Simulation summary

(001)-oriented Hf2 Mg1 O5 surface (space group #63), 15.5 Å film
functional: rSCAN
CBM depth below vacuum: 1.54 eV

ScGaN2 (space group P3m1), (11-20) surface, 6.8 Å film
functional: PBE
CBM depth below vacuum: 2.51 eV

Mo4 S1 Se7 (space group #8), free-standing 2D crystal, 2 layers
functional: HSE06@PBE
remark: doubtful
CBM depth below vacuum: 3.46 eV

(110)-oriented zinc-blende indium monobismuthide surface, 12.1 Å film
functional: WC
CBM depth below vacuum: 3.91 eV

(101)-oriented tetragonal germanium(IV) oxide surface, 9.7 Å film
functional: PBEsol
CBM depth below vacuum: 5.91 eV

Hf1 S4 Zr1 (space group #12), free-standing 2D crystal, 2 layers
functional: vdW-DF2
CBM depth below vacuum: 5.52 eV

wurtzite MgO (space group P63mc), (10-10) surface, 8.6 Å film
functional: PBEsol
CBM depth below vacuum: 2.63 eV
lab value: MgO (rocksalt, Fm-3m): electron affinity 0.85 eV (300 K)

Ge4 Se3 Te1, free-standing 2D crystal
functional: PBE
CBM depth below vacuum: 3.37 eV

(11-20)-oriented As2 In4 N1 P1 surface (space group #160), 8.1 Å film
functional: r2SCAN
CBM depth below vacuum: 4.41 eV

dicalcium germanide (Ca2Ge) (space group #62), (010)-oriented surface, 9.6 Å film
functional: LDA
CBM depth below vacuum: 2.08 eV

Mo2 S3 Te1 (space group #8), free-standing 2D crystal, 1 layer
functional: r2SCAN+D3(BJ)
CBM depth below vacuum: 4.02 eV

Li2SiO3 (space group Cmc21), (110) surface, 13.7 Å film
functional: PBE
CBM depth below vacuum: 2.38 eV

carbon (C), point defect P_C in a sheet, 1 in 32
functional: PBE+D3(BJ)
CBM depth below vacuum: 4.22 eV

Ga2O3, (100) film, about 12 Å thick, with Al for the outermost Ga
functional: HSE06@PBE
CBM depth below vacuum: 3.46 eV

Hf1 S10 Sn4 (space group #12), free-standing 2D crystal, 1 layer
functional: LDA
remark: doubtful: the k-mesh, or the interpolation on it, may be too coarse
CBM depth below vacuum: 5.88 eV

(11-20)-oriented CuPt-ordered In2AsSb surface, 6.7 Å film
functional: PBE
CBM depth below vacuum: 4.17 eV

(100)-oriented In1 Li2 O4 Sc1 surface (space group #119), 6.4 Å film
functional: r2SCAN
CBM depth below vacuum: 2.32 eV

Ge4 H1, free-standing 2D crystal, with Br for the outermost H
functional: r2SCAN
CBM depth below vacuum: 5.56 eV

AlBN2 (space group R3m), (11-20) surface, 8.6 Å film
functional: revPBE
CBM depth below vacuum: 2.40 eV

rhombohedral boron nitride, free-standing 2D crystal, 5 layers
functional: rSCAN
remark: doubtful
CBM depth below vacuum: 1.21 eV
lab value: BN (cubic, F-43m): electron affinity -0.3 eV

Mg2Si, (111) film, about 15 Å thick, with Ca for the outermost Mg
functional: LDA
CBM depth below vacuum: 0.40 eV

(110)-oriented CsCl-type thallium monoiodide surface, 5.9 Å film
functional: LDA
CBM depth below vacuum: 3.91 eV
lab value: TlI (Cmcm): electron affinity 3 eV (p-type)

Mg1 O4 Sn3 (space group #107), free-standing 2D crystal, 1 layer
functional: r2SCAN+D3(BJ)
remark: doubtful
CBM depth below vacuum: 2.71 eV

(001)-oriented rutile titanium(IV) oxide surface, 8.8 Å film
functional: PBE+U
CBM depth below vacuum: 3.42 eV
lab value: TiO2 (rutile, P42/mnm): electron affinity 4 eV